{"compound": "thermal ALD cycle Rh(acac)(CO)2 / purge / H2 / purge for Rh on Rh(100)", "system": "doses: 10 Pa for 2 s then 100 Pa for 10 s, with 5 s purges, acac: acetylacetonate", "method": "a mean-field microkinetic model on r2SCAN+rVV10//rev-vdW-DF2 (worse than guessing on published processes)", "remark": "this model missed its lab check; the model has no sink for the precursor's carbon, so any that stays limits growth; saturation is unsure, as dense layers rebuild the surface", "onset temperature of the ALD window in a scan from 50 to 400 °C [°C]": 150}
{"compound": "Mo-on-Mo(111) thermal ALD with a Mo(C5H5)(allyl)(CO)2 dose ahead of each O3 dose", "system": "doses: 10 Pa for 2 s then 100 Pa for 10 s, with 5 s purges", "method": "a mean-field microkinetic model on rev-vdW-DF2 (worse than guessing on published processes)", "remark": "this model missed its lab check; the growth of metal is probably false, as such processes give oxides; the precursor already loosens a ligand as it lands; the model has no sink for the precursor's carbon, so any that stays limits growth; saturation is unsure, as dense layers rebuild the surface; rests on which adsorbates are assumed to crowd each other; the precursor may go on decomposing, so the real window may end far lower; the film may be impure; by-products leave only because the model's crowding weakens their binding", "onset temperature of the ALD window in a scan from 50 to 400 °C [°C]": 300}
{"compound": "thermal ALD of Ru on Ru(10-11) from Ru(C2H5)Cp(CO)2, then H2O", "system": "doses: 10 Pa for 2 s then 100 Pa for 10 s, with 5 s purges", "method": "a mean-field microkinetic model on r2SCAN+rVV10//rev-vdW-DF2 (worse than guessing on published processes)", "remark": "this model missed its lab check; the model has no sink for the precursor's carbon, so any that stays limits growth", "onset temperature of the ALD window in a scan from 50 to 400 °C [°C]": 300}